Calculated properties

According to PBEsol on HSE06 geometries, a rhenium interstitial defect (Re_i) in diamond cubic Si in #227 (charge 0, spin 1/2, about D2 symmetry, nucleus: Re with 10 Si at 2.45 to 2.73 Å, part of the defect and with the most spin) (remark: transition-metal guests' couplings missed their lab check; not a gapped ground state in this method; sensitive to the k-mesh; the orbital term is left out, and may be large) has an isotropic ¹⁸⁷Re hyperfine coupling a of -71.1 MHz and an axial ¹⁸⁷Re hyperfine coupling b (A∥ = a + 2b) of -21.6 MHz. According to HSE06, rhenium at the silicon position (Re_Si) in α-quartz O2Si in #154 (charge -1, spin 2, about C2 symmetry, nucleus: Re with 4 O at 1.95 to 1.98 Å, part of the defect and with the most spin) (remark: transition-metal guests' couplings missed their lab check; the ground state is unsure; the orbital term is left out, and may be large) has an isotropic ¹⁸⁷Re hyperfine coupling a of 973 MHz and an axial ¹⁸⁷Re hyperfine coupling b (A∥ = a + 2b) of -7.17 MHz.